First-principles data

[r²SCAN] Nb₃Ge₂ [#127]: DOS(EF) = 0.61 per eV per atom
[r²SCAN] Ce₂AuSi₃ [#187]: DOS(EF) = 1.01 per eV per atom
[r²SCAN] Hf₂CoCu [#225]: DOS(EF) = 0.54 per eV per atom
[r²SCAN] BaPdCuSi2 [I-4m2]: DOS(EF) = 0.51 per eV per atom
[r²SCAN] BaPdCuSb₂ [#129]: DOS(EF) = 0.38 per eV per atom
[r²SCAN] Pd₉Zn₂Sb [#123]: DOS(EF) = 0.83 per eV per atom
[r²SCAN] Pd₃Cu [#139]: DOS(EF) = 1.06 per eV per atom
[r²SCAN] NdRhGe [#62]: DOS(EF) = 0.57 per eV per atom